First-principles data

r²SCAN molecular dynamics run on Si(111) fully capped with H on top Si sites, 5.2 nm⁻² of which have been exchanged for Br, one impact of a neutral 25 eV Ar atom, θi = 0°, b = 0.73 Å from Br at +2.2 Å and 0.72 Å from Si at 0 Å relative to the top, T_slab = 0 K, depth positive below the host's top atom and negative above (remark: one trajectory, not a mean) finished: slab kinetic energy at 39.4 fs = 12.74 eV, slab kinetic energy at 49.8 fs = 13.07 eV, slab kinetic energy at 62.9 fs = 13.22 eV, slab kinetic energy at 76.1 fs = 11.11 eV, slab kinetic energy at 87.1 fs = 9.11 eV, slab kinetic energy at 98.1 fs = 7.53 eV
r²SCAN molecular dynamics run on uncovered Mo(110) substrate, one impact of a neutral 50 eV Ar atom, approach at 75° from perpendicular, extrapolated incoming path passing two first-layer Mo atoms at 1.79 and 1.24 Å, target temperature 0 K, depth increasing inward from the highest host atom (remark: one trajectory, not a mean) finished: slab kinetic energy at 0.8 fs = 0.00 eV, slab kinetic energy at 5 fs = 0.00 eV, slab kinetic energy at 9.2 fs = 0.00 eV, slab kinetic energy at 13.4 fs = 0.00 eV, slab kinetic energy at 17.6 fs = 0.00 eV, slab kinetic energy at 21.7 fs = 0.00 eV